Simulation summary

Q: What does DFT-HSE06 give for the tin germanide SnGe₇ [#25] (remark: doubtful: the step to a band edge, which was taken from another method's bands, may not hold here)?
A: The calculated E_LUMO − E_HOMO is 0.000 eV.